DFT results

[r2SCAN meta-GGA] W5Os3B2C5 (R3m), no spin: E_form = -0.11 eV atom⁻¹
[r²SCAN+U] MnInF₃ (Pm3̄m, #221): maximum atomic magnetic moment μ_max = 4.26 μ_B, saturation magnetisation μ_0M_s = 0.00 T, energy by which FM order is favored over the best competing order = -26 meV per magnetic atom
[DD-r²SCANH with spin-orbit coupling] LaBO3 (R-3c): calculated band-gap energy = 7.83 eV
[HSE06, changed by as much as spin-orbit coupling changes PBE's] Cu₂GaS₂Br (I4̄m2, #119), gap: HSE06, wavelength: 589, thickness: 500: calculated band-gap energy (incl. SOC) = 1.66 eV
[r2SCAN meta-GGA] Li₂Fe₂OSe₃ (Pc, #7): calculated lowest direct bandgap = 0.96 eV
[HSE06 hybrid DFT] LuHfTaO₆ (Cc, #9): E_form = -3.42 eV atom⁻¹
[r2SCAN meta-GGA] GeSO₃F₄ (C2, #5): mean atomic volume = 14.4 Å3/atom
[GGA-PBE] calcium magnesium nitride (CaMg₂N₂) (P3̄m1, #164): mass per unit volume = 2.89 g/cm³, energy relative to competing phases = -34 meV/atom, cohesive energy = 3.88 eV atom⁻¹